DFT results

Q: What does HSEsol+SOC give for Mg2Cd2HgTe5 (R3m) (-1.2% biaxial strain in the (0001) plane)?
A: The computed bandgap energy is 1.03 eV.

Task: estimate the ωB97X result for SbN9 (R-3) (at 6 GPa).
Answer: computed bandgap energy 7.32 eV